Simulation summary

Compound  Symmetry  Case  Functional  Bader charge of the Fe atom (defect charge +1) [e]  Bader charge of the Fe atom (defect charge 0) [e]  Bader charge of the Fe atom (defect charge -1) [e]
Zn4SeS3  P-43m, no. 215  iron on the zinc site (FeZn), ordered alloy  r²SCAN  1.26  1.06  0.71